Computed values

| Formula | Symmetry | System | Theory | Remark | Calculated energy gap [eV] |
|---|---|---|---|---|---|
| Sc2IrAg | P4/mmm | - | GGA-PBEsol | - | 0.0 |
| SnTiS2Se2 | Imm2 | at the lattice parameters of ZrSnS2Se2 | HSE | - | 0.7 |
| Ag2TiSeTe2 | Cmc21 | - | DFT-LDA | doubtful: the gap is so narrow that the bands may be crossed or inverted | 0.1 |
| AlAsSiSe | P3m1 | - | HSE06+D3 | - | 1.7 |
| NiLaN2 | P4/mmm | - | HSE | - | 0.0 |
| MgYPt4 | F-43m | on the lattice of MgYNi4 | HSE | - | 0.0 |
| GaAuYMg | F-43m | under uniaxial strain of -1% in the [110] direction | GGA-PBEsol | - | 0.0 |
| Ge5Si3 | R3m | +1.2% uniaxial strain along [11-20] | HSE | - | 1.0 |
| YScW10 | C2/m | - | WC | - | 0.0 |
| Mn2CoSn | F-43m | +1% biaxial strain in the (111) plane | r²SCAN | - | 0.0 |
| Zr4CN3 | Pm-3m | - | SCAN | - | 0.0 |
| GaMgLiO3 | Imm2 | at the lattice parameters of LiMgInO3 | DFT-LDA | - | 2.4 |